Computed values

Within r2SCAN meta-GGA, Ta2V11 (space group No. 166) is found to have a computed Eg of 0.0 eV.
Within r²SCAN+rVV10, CaAg2InCl8 (space group No. 10) is found to have a hole effective mass along the b axis of 2.5 m_0 and a hole effective mass mh* at 5° to the [101] axis of 5.2 m_0.